Si substituting for Al at the Σ5 (310)[001] symmetric tilt grain boundary in L1_2-Al3Sc, substituting for Al 1.8 Å from the boundary plane, one solute atom per 1.06 nm² by r2SCAN (remark: not checked against measurements) => bulk-to-segregation-site energy difference for the solute, substitutional in bulk Al3Sc as reference (negative = exothermic segregation) -0.52 eV